Computed values

GGA-PBEsol predicts that the (10-11) surface of Y4Pd2Ag (space group R-3m) (8.4 Å film) has an average DOS within approximately ±0.2 eV of the Fermi level of 0.926 states/eV per atom.

r²SCAN predicts that Y4PdZn2Al (space group R-3m, no. 166) has a formation energy from the elements of -0.55 eV atom⁻¹.

HSE predicts that Au at the Pt position (AuPt) (10-fold site) in Pt3Si (space group Pnma, no. 62) (4.17% Au) has an average DOS within approximately ±0.4 eV of the Fermi level of 0.228 states/eV per atom.

vdW-DF predicts that Br2ICl (space group C2/m) has a formation energy from the elements of -0.38 eV atom⁻¹.